DFT results

Formula & System & Method & Remark & Result \\
\hline
isolated slab with 8 metal-atom layers built from bulk P42/nmc ZrO$_2$ in the (101) orientation & (a, b, c) = (3.6, 3.6, 5.2) Å for indexing, 2:1 F-for-O exchange on both faces, 4 O replaced per face per 45 Å² cell & r2SCAN+rVV10 & not checked against measurements; it may have no barrier to the lower form; only metastable; the k-mesh can miss a band edge & electron affinity (EA) based on the bulk conduction band edge, on the side where the vacuum level is lower 3.73 eV \\
a free-standing (210) film of 3 cation layers cut from antipolar orthorhombic (Pbca) HfO2 & indexed on a 10.0 × 5.2 × 5.0 Å cell, bare & one-shot HSE06 on r2SCAN+rVV10 orbitals and geometries & not checked against measurements; it may have no barrier to the lower form; only metastable; the k-mesh can miss a band edge & electron affinity (EA) at the higher-vacuum-level face 1.98 eV \\